Calculated properties

At the r2SCAN level, Fe3Ni5Si (P4/mmm) shows a ρ of 7.84 g/cm³, an energy above the convex hull of competing phases of 90 meV per atom, an E_coh of 4.81 eV atom⁻¹ and a N(EF) of 0.50 per eV per atom.